trigonal AlSiCN (space group P3m1) by hybrid DFT (HSE06) -> calculated min. direct gap 5.389 eV
tetragonal WNi2Au (space group P4/mmm) by r2SCAN-L -> density of states N(E) averaged over approximately EF ± 0.2 eV 0.606 states/eV per atom, Fermi-surface average of vF 4.272 10⁵ m/s